Simulation summary

Q: What does vdW-DF-cx give for SSeTa₄ in P4mm, #99?
A: The ρ is 13.24 g/cm^3, the signed distance to the hull of all other phases (positive above) is 20 meV per atom and the DOS at the Fermi level is 0.60 per eV per atom.

Task: estimate the DFT-r2SCAN result for O₉Os₂Sr₃ in R3̄m, #166.
Answer: ρ 7.43 g/cm^3, signed distance to the hull of all other phases (positive above) -1 meV per atom, cohesive energy (E_coh) 5.50 eV atom⁻¹ and DOS at the Fermi level 0.42 per eV per atom

Q: What does DFT-r2SCAN give for YRhGa3Ge in Cmcm?
A: The ρ is 7.30 g/cm^3, the cohesive energy (E_coh) is 4.29 eV atom⁻¹ and the DOS at the Fermi level is 0.212 per eV per atom.

Q: What does DFT-r2SCAN give for P₂Pd₄Sr in P4₂/mnm, #136?
A: The ρ is 8.14 g/cm^3, the signed distance to the hull of all other phases (positive above) is 47 meV per atom, the cohesive energy (E_coh) is 4.33 eV atom⁻¹ and the DOS at the Fermi level is 0.51 per eV per atom.